First-principles data

| formula | symmetry | case | theory | calculated band gap by G0W0 [eV] |
|---|---|---|---|---|
| SrNa2O2 | P-3m1, no. 164 | - | G0W0@r²SCAN | 5.24 |
| RbGa2Al5O2N6 | Cmc21 | - | G0W0@r²SCAN | 5.15 |
| Al2NaKTe2Se2 | C2/c, no. 15 | against: water | G0W0@r²SCAN | 3.74 |
| Cd6Zn(SH)S6Cl | Pmn21 | - | G0W0@r²SCAN | 2.73 |
| SnGe4O25As6 | R-3, no. 148 | - | G0W0@r²SCAN | 6.03 |
| Li3NaRb4O4 | Cm, no. 8 | - | G0W0@r²SCAN | 4.56 |
| BaSrBe4N4 | P4/mbm | - | G0W0@r²SCAN | 3.06 |
| Al5CsSb4Te2 | I-4m2, no. 119 | - | G0W0@r²SCAN | 2.12 |
| SnVO7P | P-1, no. 2 | - | G0W0@r²SCAN | 6.20 |
| BiSbO7Se | P-3, no. 147 | - | G0W0@r²SCAN | 4.68 |
| InBiLu2S6 | C2/m, no. 12 | - | G0W0@r²SCAN | 2.84 |
| MoWTaTlSe6 | P-6, no. 174 | - | G0W0@r²SCAN | 1.32 |
| BaRb2O2 | R-3m, no. 166 | - | G0W0@r²SCAN | 2.27 |
| Ga2Ba6TeO12 | C2/m, no. 12 | - | G0W0@r²SCAN | 4.63 |
| Cd7B2F8S6 | P-4, no. 81 | - | G0W0@r²SCAN | 2.82 |
| In3Ga4O13As | R-3, no. 148 | - | G0W0@r²SCAN | 3.32 |
| Mg2ScO5B | Pbam, no. 55 | - | G0W0@r²SCAN | 8.11 |
| Ba3Sr(O2)4 | R-3 | - | G0W0@r²SCAN | 5.21 |
| LiGeSeS | P-1, no. 2 | against: water | G0W0@r²SCAN | 2.91 |
| Ti2BaNa4Si10B2O30 | P-1, no. 2 | - | G0W0@r²SCAN | 6.64 |
| Na6MgS4O16 | P1, no. 1 | - | G0W0@r²SCAN | 9.40 |
| Mo2Bi5O11Cl5 | P-1, no. 2 | - | G0W0@r²SCAN | 3.48 |
| ordered Ba0.5Sr0.5O | R-3m, no. 166 | - | G0W0@r²SCAN | 4.61 |
| PbTiSnO6 | P21/c | - | G0W0@r²SCAN | 2.90 |